1. MnRuO4 (No. 109): r²SCAN+U minimum manganese–oxygen bond distance d_min 1.90 Å, minimum ruthenium–oxygen bond distance d_min 1.94 Å